Computed values

formula; space group; functional; total magnetic moment per atom [μB per atom]
ScZrSn; P4/nmm; DFT-r2SCAN; 0.0